Simulation summary

At the a calculation of effective masses (r2SCAN on HSE06+D3's structure, without spin-orbit coupling) level, AlSe (space group R3m) shows an energy separation to the next band at the valence band maximum of 1.50 eV.
At the a calculation of effective masses (r2SCAN on HSE06's structure, without spin-orbit coupling) level, Na4P2S6 (space group C2/m) shows an energy separation to the next band at the valence band maximum of 0.34 eV.
At the a calculation of effective masses (r2SCAN on HSE06's structure, without spin-orbit coupling) level, Ba7Mo4O19 (space group C2/m) shows an energy separation to the next band at the valence band maximum of 0.12 eV.
According to a calculation of effective masses (r2SCAN on HSE06+D3's structure, without spin-orbit coupling), gallium(II) telluride (space group R-3m) has an energy separation to the next band at the valence band maximum of 1.35 eV.
According to a calculation of effective masses (r2SCAN on HSE06's structure, without spin-orbit coupling), Zn3BeSe4 (space group P-43m) has an energy separation to the next band at the valence band maximum of 0.00 eV.
According to a calculation of effective masses (r2SCAN on HSE06's structure, without spin-orbit coupling), ordered ZnTe0.75Se0.25 (space group R3m) has an energy separation to the next band at the valence band maximum of 0.00 eV.
At the a calculation of effective masses (r2SCAN on HSE06's structure, without spin-orbit coupling) level, K2MgSnTe4 (space group I-42m) shows an energy separation to the next band at the valence band maximum of 0.36 eV.
At the a calculation of effective masses (r2SCAN on HSE06's structure, without spin-orbit coupling) level, K2MgSiTe4 (space group I-42m) shows an energy separation to the next band at the valence band maximum of 0.30 eV.
At the a calculation of effective masses (r2SCAN on HSE06's structure, without spin-orbit coupling) level, Mg2NbN3 (space group C2/c) shows an energy separation to the next band at the valence band maximum of 0.47 eV.
At the a calculation of effective masses (r2SCAN on HSE06's structure, without spin-orbit coupling) level, YAlCO (space group R-3m) shows an energy separation to the next band at the valence band maximum of 0.00 eV.
At the a calculation of effective masses (r2SCAN on HSE06's structure, without spin-orbit coupling) level, ordered Mg0.5Cd0.5Se (space group P-4m2) shows an energy separation to the next band at the valence band maximum of 0.00 eV.
According to a calculation of effective masses (r2SCAN on HSE06's structure, without spin-orbit coupling), corundum-type Mg4Nb2O9 has an energy separation to the next band at the valence band maximum of 0.00 eV.